{"compound": "La-Y-Ag compound LaY2Ag2", "space_group": "Cmcm", "method": "DFT (r2SCAN)", "ε′(633 nm)": -4.8, "imaginary dielectric function ε2(633 nm)": 14}
{"compound": "lanthanum rhodium aluminum silicide La2Rh4AlSi3", "space_group": "P-4m2", "method": "DFT (r2SCAN)", "ε′(633 nm)": -1.8, "imaginary dielectric function ε2(633 nm)": 14}